## Na2LiSe3 in Cm, No. 8
GGA-PBEsol results
remark: doubtful
static permittivity: 12.7

## Cs4Li4Te3Se in I4mm, No. 107
r²SCAN results
static permittivity: 8.7

## MgLu2SiO6 in R-3, No. 148
GGA-PBEsol results
remark: doubtful: two programs disagree under PBEsol
static permittivity: 23.9

## LaYTa2O8 in P2, -1.2% biaxial strain in the (001) plane
r²SCAN results
static permittivity: 16.2

## ZnCdP4 in Pc, No. 7, +1.5% shear strain between [010] and [001]
GGA-PBEsol results
static permittivity: 11.5

## SrSiO3 in P212121
r²SCAN results
static permittivity: 9.9
experiment: SrSiO3 (C2/c): static permittivity = 7 (approximate value)

## LaYTl2Te4 in P2/m, No. 10
r²SCAN results
remark: doubtful
static permittivity: 20.9

## TlSbF6 in R-3m, +3% shear strain between [1-100] and [11-20]
r²SCAN results
static permittivity: 9.2

## SiCO4 in C222_1, No. 20
GGA-PBEsol results
static permittivity: 5.2

## Ag2SrSnCl6 in R3
r²SCAN results
static permittivity: 13.0

## Al2SSe2 in Cc, No. 9, +2% biaxial strain in the (010) plane
r2SCAN+D3(BJ) results
static permittivity: 8.1

## RbKPtC2 in P3m1, No. 156
GGA-PBEsol results
remark: doubtful
static permittivity: 12.9